1. (100)-oriented ordered Cd0.2Hg0.8S0.4Se0.6 surface in I-4m2, No. 119, 8.5 Å film: LDA calculated smallest direct gap 0.836 eV
2. PuTe in Fm-3m, No. 225: HSEsol magnetic moment per atom 2.96 μB/atom
3. (100)-oriented CrFe2Rh surface in I4/mmm, No. 139, 3.6 Å film: BLYP+SOC magnetic moment per atom 1.39 μB/atom
4. InSn in Pmmn, No. 59, zinc-on-indium substitution (ZnIn), 12.5% Zn: PBEsol density of states N(E) averaged over approximately EF ± 0.4 eV 0.459 states/eV per atom
5. TiSe2, (001)-oriented slab, about 8 Å thick, with S for the outermost Se: AM05 E_vac − EF 5.41 eV
6. Ba3V2O8 in R-3m, No. 166, lutetium-on-vanadium substitution (Lu_V), 1 in 4: HSE06 calculated E_gap (HOMO-LUMO) 2.424 eV, total spin moment ms of the cell 0.000 μB
7. Cs4Rb2SbBi in P-6m2, No. 187, barium-on-cesium substitution (BaCs) (next to 1 Bi, 4 Cs, 3 Rb and 3 Sb), 1 in 16: PBEsol density of states N(E) averaged over approximately EF ± 0.4 eV 0.261 states/eV per atom
8. ZrGeSSe3 in Cmc21, No. 36, two-dimensional crystal, 1 layer: r2SCAN CBM depth below vacuum 4.03 eV
9. MgPb3Sn2Se6 in P3m1: PBEsol ΔEf -0.61 eV atom⁻¹
10. BaZn2InSn, (100) film, about 9 Å thick (on the ordered crystal's own axes), with Ga for the outermost In: r2SCAN calculated electronic band gap 0.00 eV
11. Ti5Ni3 in P4/mmm, No. 123: SevenNet-0 (machine-learned potential) mean atomic volume 14.1 Å3/atom
12. Ge3C2 in Imm2, No. 44: r2SCAN mean atomic volume 13.7 Å3/atom
13. CoPt3Ni3 in Imm2, No. 44: LDA magnetic moment per atom 0.68 μB/atom
14. ScIrGa in Pnma, No. 62: PET-MAD-S 1.6 (machine-learned potential) mean atomic volume 17.0 Å3/atom
15. Ca2IrPd3Ga4 in P-4m2, No. 115, neutral iridium-on-palladium antisite (IrPd) (4-fold site), 30-atom cell, from the pure elements: HSE06 (remark: doubtful: it includes the strain energy of another functional's geometry) formation energy 0.36 eV
16. Ir2Pt in I4/mmm, No. 139, gallium-on-platinum substitution (GaPt), 1 in 9: PBEsol density of states N(E) averaged over approximately EF ± 0.4 eV 1.085 states/eV per atom
17. ordered GeS0.5Se0.25Te0.25 in R3m, No. 160, neutral germanium-on-sulfur antisite (GeS) (site 1 of 2), 32-atom cell, from the pure elements: LDA (remark: doubtful: it includes the strain energy of another functional's geometry) formation energy 1.77 eV
18. SrLa7 in Immm, (100) surface, 5.5 Å film: HSE06 (remark: doubtful) density of states N(E) averaged over approximately EF ± 0.2 eV 1.047 states/eV per atom
19. (001)-oriented Ni3Al surface in Pmmn, No. 59, 8.6 Å film: LDA (remark: doubtful: it includes the strain energy of another functional's geometry) surface energy γ 2.29 J/m2
20. (100)-oriented Ag7Cu surface in Cmmm, No. 65, 15.5 Å film: PBEsol calculated electronic band gap 0.00 eV
21. D019 Ti3In in P63/mmc, Cd substituting for In, 1 in 6: r2SCAN+SOC energy of substitution 0.96 eV
22. Sc6In2O in Fm-3m, No. 225: HSE06 (remark: doubtful: it includes the strain energy of another functional's geometry) ΔEf -0.98 eV atom⁻¹
23. (100)-oriented GeSi2 surface in P21/m, No. 11, 11.0 Å film, hydrogen-capped: r2SCAN CBM depth below vacuum 3.62 eV
24. Ca2ZnO3 in Cmc21, No. 36, phosphorus-on-oxygen substitution (PO) (4-fold site), 1 in 24: r2SCAN total spin moment ms of the cell 1 μB, highest spin moment of any atom 0.279 μB
25. Mg4Zn3NiO8 in P3m1, No. 156: rigid-ion Morse (force field) mean atomic volume 11.9 Å3/atom
26. (001)-oriented Ta10W surface in C2/m, No. 12, 6.2 Å film: BEEF-vdW density of states N(E) averaged over approximately EF ± 0.2 eV 1.166 states/eV per atom
27. Sc3GaO in P63/mmc, neutral O vacancy, 30-atom cell: HSE06 density of states N(E) averaged over approximately EF ± 0.4 eV 0.721 states/eV per atom
28. Sn6SiO8 in F-43m, No. 216: MACE-MPA-0 (machine-learned potential) ΔEf -1.74 eV atom⁻¹
29. Sn3Ge3Se5Te in P3m1, No. 156: r2SCANh calculated maximum bandgap in the neighbourhood of the Fermi energy 0.547 eV, calculated E_gap (HOMO-LUMO) 0.547 eV
30. LiNbSe3 in R-3, No. 148: r2SCAN ΔEf -0.99 eV atom⁻¹
31. wurtz-stannite Li2CdGeO4, bismuth-on-germanium substitution (BiGe), 1 in 4: BLYP total spin moment ms of the cell 1 μB, highest spin moment of any atom 0.193 μB
32. (100)-oriented YSc4AlN6 surface in C2/m, No. 12, 9.5 Å film: PBEsol CBM depth below vacuum 2.89 eV